First-principles data

Bi at the Σ9 (221)[1-10] symmetric tilt grain boundary in fcc Au, substituting on the most open Au site, one solute atom per 0.77 nm² by r²SCAN (remark: this method missed its lab check) -> ΔE_seg (bulk Au substitutional reference, negative = exothermic segregation) -0.49 eV